rVV10 gives NbTiMoS6 (No. 156) (+1% biaxial strain in the (0001) plane) an energy relative to the unstrained cell of 2.639 meV/atom and a mean in-plane stress, positive in tension of 2.153 GPa.

MACE-MPA-0 (machine-learned potential) predicts that SiC (No. 156) (+2.25% shear strain between [11-20] and [0001]) has an energy relative to the unstrained cell of 2.263 meV/atom and a shear stress of 3.054 GPa.

PET-OMat-S (machine-learned potential) gives PrCuO3 (No. 167) (+2.25% shear strain between [11-20] and [0001]) an energy relative to the unstrained cell of 1.284 meV/atom and a shear stress of 1.601 GPa.

PET-MAD-S 1.6 (machine-learned potential) gives Ruddlesden-Popper Ba2ZrO4 (+3% uniaxial strain along [001]) an energy relative to the unstrained cell of 7.024 meV/atom and a uniaxial stress, positive in tension of 4.260 GPa.

DFT-PBEsol predicts that SrAg2SnS4 (I222) (-0.8% uniaxial strain along [010]) has an energy relative to the unstrained cell of 0.164 meV/atom and a uniaxial stress, positive in tension of -0.227 GPa.

DFT (r2SCAN) gives NaGaCr2O8 (C2/m) (+3.6% biaxial strain in the (100) plane) an energy relative to the unstrained cell of 11.57 meV/atom and a mean in-plane stress, positive in tension of 3.817 GPa.

WC gives Pb6S2SeTe3 (No. 12) (-0.75% biaxial strain in the (001) plane) an energy relative to the unstrained cell of 0.775 meV/atom and a mean in-plane stress, positive in tension of -0.541 GPa.

PET-OMAD-S (machine-learned potential) gives Mo10B4AsP (No. 97) (-1% uniaxial strain along [100]) an energy relative to the unstrained cell of 1.164 meV/atom and a uniaxial stress, positive in tension of -3.010 GPa.

DFT (r2SCAN) predicts that CsInMo2O8 (No. 164) (+2.4% uniaxial strain along [11-20]) has an energy relative to the unstrained cell of 2.021 meV/atom and a uniaxial stress, positive in tension of 1.438 GPa.

DFT (LDA) predicts that GeSc4Se7 (No. 164) (+2.25% uniaxial strain along [11-20]) has an energy relative to the unstrained cell of 2.918 meV/atom and a uniaxial stress, positive in tension of 2.009 GPa.

rigid-ion Morse (force field) predicts that BaCu2O2 (No. 141) (+3% uniaxial strain along [001]) (remark: doubtful: it relaxed to a cell whose proportions differ from the given one's by over 8%) has an energy relative to the unstrained cell of 4.762 meV/atom and a uniaxial stress, positive in tension of 3.072 GPa.

SevenNet-l3i5 (machine-learned potential) predicts that Ba2TiSnO6 (No. 123) (+5.4% shear strain between [001] and [110]) has an energy relative to the unstrained cell of 12.84 meV/atom and a shear stress of 5.508 GPa.

PET-OMAD-S (machine-learned potential) gives SrLaAgSe3 (No. 12) (+0.75% biaxial strain in the (010) plane) an energy relative to the unstrained cell of 0.564 meV/atom and a mean in-plane stress, positive in tension of 0.432 GPa.

MACE-MPA-0 (machine-learned potential) predicts that LuAgSi (P-62m) (+3.38% shear strain between [1-100] and [11-20]) has an energy relative to the unstrained cell of 3.840 meV/atom and a shear stress of 1.903 GPa.

GFN1-xTB (tight binding) predicts that TiRh7 (No. 225) (-2% biaxial strain in the (110) plane) has an energy relative to the unstrained cell of 13.45 meV/atom and a mean in-plane stress, positive in tension of -7.894 GPa.

DFT (r2SCAN) gives Cs2Rh2NiS4 (No. 67) (-0.8% biaxial strain in the (001) plane) an energy relative to the unstrained cell of 0.786 meV/atom and a mean in-plane stress, positive in tension of -0.492 GPa.

CHGNet 0.3.0 (machine-learned potential) predicts that TiAlB4 (No. 191) (+3% biaxial strain in the (11-20) plane) has an energy relative to the unstrained cell of 10.11 meV/atom and a mean in-plane stress, positive in tension of 5.749 GPa.

SG4 gives RuAl2 (No. 139) (-0.5% uniaxial strain along [001]) an energy relative to the unstrained cell of 0.260 meV/atom and a uniaxial stress, positive in tension of -1.164 GPa.

EAM (force field) gives CoPtCu5 (No. 8) (+2% biaxial strain in the (001) plane) an energy relative to the unstrained cell of 7.079 meV/atom and a mean in-plane stress, positive in tension of 4.591 GPa.

DFT-PBEsol predicts that Cu2HfSSe2 (No. 12) (+2.4% uniaxial strain along [010]) has an energy relative to the unstrained cell of 3.154 meV/atom and a uniaxial stress, positive in tension of 2.207 GPa.

MACE-MPA-0 (machine-learned potential) gives Nb4Mo2Co7 (R3m) (+3.6% biaxial strain in the (0001) plane, other dimensions held) an energy relative to the unstrained cell of 45.53 meV/atom and a mean in-plane stress, positive in tension of 14.00 GPa.

r2SCAN-L gives β-HgS (-2.4% uniaxial strain along [111]) an energy relative to the unstrained cell of 2.519 meV/atom and a uniaxial stress, positive in tension of -1.204 GPa.

CHGNet 0.3.0 (machine-learned potential) predicts that WC-type NbN (P-6m2) (+3% shear strain between [0001] and [11-20]) has an energy relative to the unstrained cell of 2.033 meV/atom and a shear stress of 2.031 GPa.

PET-OMat-S (machine-learned potential) gives Nb3CoNi2Si3 (P3m1) (+1% biaxial strain in the (0001) plane, other dimensions held) an energy relative to the unstrained cell of 3.096 meV/atom and a mean in-plane stress, positive in tension of 3.151 GPa.